DFT results

ordered Al0.25In0.75P0.25As0.75 [Cm, monoclinic] by hybrid DFT (HSE06) -> E_f -0.11 eV/atom
K2Li4LaAcAs4 [C2/m, monoclinic] by PET-MAD-S 1.6 (machine-learned potential) -> E_f -1.07 eV/atom
BeCuGaS3 [Cm] by SevenNet-0+D3(BJ) (machine-learned potential) -> E_f -0.80 eV/atom
scheelite-type CaZnF4 by DFT (r2SCAN) -> E_f -3.40 eV/atom
Ti2TaNi [P4/mmm, tetragonal] by r2SCAN+rVV10 -> E_f -0.17 eV/atom
Fe2Pd2Al [R-3m, rhombohedral] by DFT-PBEsol -> E_f -0.28 eV/atom
ZrAuF6 [P-1, triclinic] by r2SCAN+rVV10+SOC -> E_f -2.77 eV/atom
Ta4InGeN2 [P-6m2, hexagonal] by DFT (r2SCAN) -> E_f -0.53 eV/atom
Sr2CuO2Br [R-3m, rhombohedral] by DFT (r2SCAN) -> E_f -2.33 eV/atom
YGa2Si2 [P-3m1, trigonal] by DFT-PBEsol -> E_f -0.36 eV/atom
kesterite BeCu2SnSe4 by r2SCAN-L -> E_f -0.44 eV/atom
HfSnPtSe6 [R3, rhombohedral] by r2SCAN+rVV10 -> E_f -0.75 eV/atom